Simulation summary

When orthorhombic LaZr2Sn (Cmcm, no. 63) is calculated with PET-OMat-S (machine-learned potential), the V/N is 27.9 Å^3/atom.